Computed values

Task: estimate the r2SCAN+rVV10 result for one He atom in vitreous Ta3N5 (at rest in the deepest energy well of a single cell, centered 2.39 Å from the closest atom of the undisturbed matrix, with a closest contact of 2.46 Å between He and N) (remark: a learned potential made the glass; bonds of the glass change; counted from a lower form of the glass).
Answer: atoms-in-molecules (AIM) charge on helium -0.04 e, largest shift in position of a host atom 0.91 Å and deformation energy of the glass 0.03 eV

Task: estimate the DFT-r2SCAN result for one He atom captured by the Si monovacancy in orthorhombic IrSi (iridium monosilicide) [Pnma, #62] (He with 6 Ir and 2 Si neighbors).
Answer: partial charge on helium from Bader analysis -0.07 e and V_Bader(He) 5.2 Å³